First-principles data

Formula & expt. & Theory & Remark & Result \\
\hline
Au deposited on ZnO(000-1) & Au on ZnO: Schottky barrier for electrons = 0.65 eV (298 K, vacuum-cleaved surface, photoresponse) & r2SCAN with HSE06 band edges & this method failed its lab check & Φ$_{Bn}$ 1.18 eV; Φ$_{Bp}$ 1.32 eV \\
tetragonal BaCu$_2$O$_2$(100) covered by tetragonal Ti$_5$Te$_4$(100) & - & r2SCAN+rVV10 with HSE06 band edges & this method failed a lab check: a barrier's change between two metals on one substrate & Φ$_{Bn}$ 0.88 eV; Φ$_{Bp}$ 1.70 eV \\
CuGa$_2$ deposited on Ge(001) & - & r2SCAN with HSE06 band edges & this method failed its lab check & Φ$_{Bn}$ 0.68 eV; Φ$_{Bp}$ -0.03 eV \\
amorphous Ho0.7Si0.3O1.65 on 4H-SiC & - & r2SCAN with hybrid band edges & a learned potential made the glass; this method failed a lab check: barrier for electrons; 4f levels left out & barrier height for electrons going from 4H-SiC to Ho$_{0.7}$Si$_{0.3}$O$_{1.65}$ 1.039 eV \\
Ta$_{0.9}$Be$_{0.1}$O$_{2.35}$/1L MoS$_2$ gate stack & - & r2SCAN with hybrid band edges & a learned potential made the glass; this method failed its lab check & barrier height for electrons going from MoS$_2$ to Ta$_{0.9}$Be$_{0.1}$O$_{2.35}$ 1.167 eV; barrier height for holes going from MoS$_2$ to Ta$_{0.9}$Be$_{0.1}$O$_{2.35}$ 2.209 eV \\
ScGe deposited on AlGaAs$_2$(001) & - & r2SCAN with HSE06 band edges & this method failed its lab check & Φ$_{Bn}$ 0.63 eV; Φ$_{Bp}$ 1.11 eV \\
Ru$_2$P deposited on GaSb(110) & - & r2SCAN with HSE06 band edges & this method failed its lab check & Φ$_{Bn}$ 0.31 eV; Φ$_{Bp}$ 0.22 eV \\
NiAl(110)/tetragonal zirconia-structured ZrO$_2$(001) interface & - & r2SCAN+rVV10 with HSE06 band edges & - & Φ$_{Bn}$ 1.03 eV \\